DFT results

Compound	Case	Theory	Remark	Result
clean tungsten (110) surface	dicarbonyl(cyclopentadienyl)(ethyl)ruthenium adsorbed, supercell area of 1.13 nm²	transition-state theory on optB88-vdW//r²SCAN+rVV10	not checked against measurements	Arrhenius E$_{des}$ for intact molecular desorption at 250 °C 3.68 eV; log10 k$_{des}$ (k$_{des}$ in s⁻¹) for desorption of the intact molecule at 150 °C -22.9; log10 k$_{des}$ (k$_{des}$ in s⁻¹) for desorption of the intact molecule at 250 °C -14.5; log10 k$_{des}$ (k$_{des}$ in s⁻¹) for desorption of the intact molecule at 350 °C -8.8; log10 k$_{des}$ (k$_{des}$ in s⁻¹) for desorption of the intact molecule at 450 °C -4.8
c-boron nitride	Zn on the B site, most stable geometry for each charge state	HSE06 hybrid DFT	not checked against measurements	hydrostatic strain-induced shift in formation energy for charge state q = 0 at ΔV/V = -1.5% 366 meV; hydrostatic strain-induced shift in formation energy for charge state q = 0 at ΔV/V = +1.5% -357 meV; formation energy shift for q = 0 under -2% in-plane biaxial strain on (001), energetically preferred orientation 683 meV; formation energy shift for q = 0 under +2% in-plane biaxial strain on (001), energetically preferred orientation -824 meV; E$_{form}$(ε = -1%) − E$_{form}$(ε = 0), uniaxial σ ∥ [110], q = 0, lowest-energy orientation 145 meV; E$_{form}$(ε = +1%) − E$_{form}$(ε = 0), uniaxial σ ∥ [110], q = 0, lowest-energy orientation -217 meV
amorphous SiOCN with 11% H (modelled as Si40O40N18C10H14)	one NO molecule	r²SCAN on r²SCAN+rVV10 geometries	not checked against measurements; the glass is a bond-switching model; the search can miss sites where the gas takes an electron or reacts	E$_{sol}$ (most stable site, vs. free gas, < 0 if bound, median of 5 cells) -0.15 eV
chlorine adatom on the (110) face of IrAl with both aluminum and iridium in the terminating layer	-	r²SCAN+rVV10//rev-vdW-DF2	the same calculation in rev-vdW-DF2 missed its lab check on binding energies	ΔG$_{ads}$ (harmonic approximation, 200 °C, 10 Pa) -2.41 eV; ΔG$_{ads}$ (harmonic approximation, 300 °C, 10 Pa) -2.21 eV; ΔG$_{ads}$ (harmonic approximation, 400 °C, 10 Pa) -2.02 eV